GaSiTe in R3̄m (scheme: MBD-FI, parts: layers) was studied in HSE06+TS, where its HSE06 exfoliation energy E_exf with TS dispersion correction equals 19.3 meV/Å^2.
Within HSE06+TS (on r2SCAN+D4's structures, with its gain from restacking), AlGaTeSe in P6₃mc (scheme: MBD-FI, parts: layers) is found to have a HSE06 exfoliation energy E_exf with TS dispersion correction of 19.0 meV/Å^2.